DFT results

According to DFT-LDA, Hf5Co4Ni (P4/mmm) (+2% biaxial strain in the (001) plane) has an electronic density of states near the Fermi level (within about 0.2 eV) of 0.996 states/eV per atom and a largest local spin magnetic moment μ_spin of 0.000 μB.

At the DFT-LDA level, GaAlP2 (P3m1) (+3% uniaxial strain along [0001]) shows a mean lateral strain ε_lat of -0.530 %.

According to PET-MAD-S 1.6 (machine-learned potential), a 2D form of TaAsCl (uniaxial strain of +1.6% parallel to the shortest primitive vector) has a lowest optical phonon frequency at Γ (imaginary shown as negative) of 131.4 cm-1.

At the PBE+D3(BJ) level, Hf₃Zr₂S₁₀ (P3̄m1, No. 164) shows a mean atomic volume of 22 Å³ per atom.

At the PET-OMat-S (machine-learned potential) level, RuCoPtNi (Pmmm, No. 47) shows a compression modulus of 209 GPa.

According to DFT (PBE), LuScF6 (P-3m1) has a computed smallest direct gap of 5.849 eV.

At the DFT (PBEsol) level, PbHfN₂ (P4/nmm, No. 129) shows a directional harmonic mean hole mass ⟨1/mh*⟩⁻¹ of 0.226 mₑ.

At the r2SCAN meta-GGA level, MgB₂SnO₆ (R3̄, No. 148) shows a heat of formation of -2.5 eV/atom.

According to PET-OMat-S (machine-learned potential), RhCoAl2 (P4/mmm) has a heat of formation of -0.8 eV/atom.

According to DFT (PBE), Ag₆GaBi (Pmm2, No. 25) (biaxially strained by -0.75% in the (001) plane) has a lattice parameter along the a axis of 3.141 Å, a unit-cell edge length b of 9.568 Å, a cell length c of 5.245 Å, a density of 9.754 g cm⁻³, a nearest-neighbor distance averaged over all atoms of 2.917 Å and a shortest bond length from Ga to its first coordination sphere of 3.002 Å.

According to TPSS, hafnium zirconate (HfZrO₄) (P4̄m2, No. 115) has a computed band-gap energy of 4.4 eV.

At the DFT (PBE) level, TiSiC2 (P3m1) (remark: doubtful: it includes the strain energy of another functional's geometry) shows a heat of formation of -0.1 eV/atom.